First-principles data

At the DFT-r2SCAN level, Li2MgTi9O20 (#6) shows an EFG tensor eigenvalue V_zz for Mg of 0.44 ×10²¹ V/m², an EFG asymmetry parameter η at the Mg site of 0.56, a modulus of the magnesium nuclear quadrupole coupling e²Qq/h of 2.13 MHz and a highest nuclear quadrupole resonance frequency of magnesium of 0.607 MHz.
According to DFT-r2SCAN, Ag2ScInS4 (#82) has a shortest Sc–S distance of 2.45 Å, a shortest In–S distance of 2.47 Å and a shortest Ag–S distance of 2.56 Å.
At the DFT-r2SCAN level, Mn2Pd8Te (#12) shows a shortest Mn–Pd distance of 2.62 Å, a nearest-neighbour Pd–Pd distance of 2.68 Å and a shortest Pd–Te distance of 2.69 Å.
At the DFT-r2SCAN level, monoclinic AgO shows a hole effective mass along the b axis of 1.0 m0, an effective mass of holes at 29° to the bc-plane normal of 1.1 m0 and a hole mass 29° off the c-axis of 2.7 m0.
According to DFT-r2SCAN, Fe2Pd6Zn (#69) has an avg. Bader vol. (Fe) of 10.3 Å^3, an avg. Bader vol. (Pd) of 16.2 Å^3 and an avg. Bader vol. (Zn) of 10.8 Å^3.
At the DFT-r2SCAN level, LaAg3Zn2 (#63) shows a La 5d partial density of states at the Fermi level per eV per La atom of 0.95, a La 4f partial density of states at the Fermi level per eV per La atom of 0.11, an Ag 4d partial density of states at the Fermi level per eV per Ag atom of 0.032 and a Zn 3d partial density of states at the Fermi level per eV per Zn atom of 0.005.
According to r2SCAN+rVV10, Sn2Se3 (R-3c) has an EFG tensor eigenvalue V_zz for Sn of 1.35 ×10²¹ V/m², an EFG asymmetry parameter η at the Sn site of 0.00, an EFG tensor eigenvalue V_zz for Se of -25.8 ×10²¹ V/m² and an EFG asymmetry parameter η at the Se site of 0.42.
According to DFT-r2SCAN, La2Mg5Ag5 (#47) has a ΔE_f of -0.24 eV atom⁻¹.